DFT results

BaLaAu2Sn2 in P-3m1, (11-20) surface, 4.8 Å film; DFT-PBEsol; work function φ 3.43 eV
Fe5Ni3PdPt in P4mm, no. 99, (110)-oriented surface, 5.5 Å film; DFT-HSE06; work function φ 4.54 eV
Hf2TaSe3Te3 in Cm, sheet, 1 layer; HSE06+D3(BJ); work function φ 4.72 eV
BaCu2Ga5 in Immm, no. 71, (010)-oriented surface, 10.6 Å film; DFT-PBEsol; work function φ 3.99 eV
delta-Al3Pd2, (10-10)-oriented surface, 14.6 Å film; DFT-PBEsol; work function φ 4.59 eV
MoPtTi3 in Cmcm, no. 63, (001)-oriented surface, 4.4 Å film; r2SCAN+SOC; work function φ 4.33 eV
CaZn2Al2 in P4/nmm, (110) surface, 6.2 Å film; OFR2; work function φ 3.71 eV
ordered In0.75Ga0.25Se0.75S0.25, Sn-for-Ga substitution (Sn_{Ga}) in a sheet, 1 in 4; DFT-HSE06; work function φ 4.62 eV
GeNiSiTi in Pmn2_1, no. 31, (100)-oriented surface, 3.8 Å film; DFT (LDA); work function φ 4.81 eV
NbRh, (001) film, about 11 Å thick, with Zr for the outermost Nb; DFT-PBEsol; work function φ 4.09 eV
FePdPtV in I-4m2, no. 119, (100)-oriented surface, 5.6 Å film; r2SCAN+rVV10 (remark: doubtful); work function φ 4.46 eV
NiSnY in P-62m, no. 189, (10-10)-oriented surface, 12.5 Å film; DFT (LDA); work function φ 3.52 eV
Ba2Bi in I4/mmm, (100) surface, 10.4 Å film; DFT-r2SCAN; work function φ 2.07 eV
CuIn in I4/m, no. 87, (100)-oriented surface, 4.7 Å film; r2SCAN+SOC; work function φ 4.25 eV
ordered SnSSe0.5Te0.5 in Pm, no. 6, sheet, 2 layers; rev-vdW-DF2 (remark: doubtful); work function φ 5.81 eV
ordered Hf0.5Zr0.5SSe, As-for-S substitution (As_{S}) (next to 2 Hf and 1 Zr) in a sheet, 1 in 12; DFT-r2SCAN (remark: doubtful); work function φ 6.21 eV